- interstitial O at the asymmetric 33.6° grain boundary (-2 -13 5)/(-3 -3 2) (Σ33) in bcc Mo, site ranked 66 of 90 from the most stable by a learned potential, 0.72 solute atoms per nm²: LAK + Landauer transport (remark: the same calculation in r2SCAN missed its lab check on pure metals' clean boundaries) RA_doped − RA_clean 0.079 fΩ m², ASR (area-specific resistance) 0.966 fΩ m², mean electron reflectivity seen from the ($\bar{2}$ $\bar{1}$3 5) grain 53.4 %, mean electron reflectivity seen from the ($\bar{3}$ $\bar{3}$ 2) grain 52.9 %, G/A (Landauer) 0.5499 ×10¹⁵ S/m²